{"formula": "CaMg₁₄Zr", "sg": "P6̄m2", "case": "Zr(Mg)⁰ center (next to 10 Mg and 2 Zr), 32-atom cell, from the pure elements", "xc": "PBEsol", "formation enthalpy [eV]": 0.5}
{"formula": "argentous fluoride", "sg": "P6₃/mmc", "xc": "HSE06", "calculated electronic band gap [eV]": 1.5, "experiment": "AgF (Fm-3m): band gap 2.8 eV"}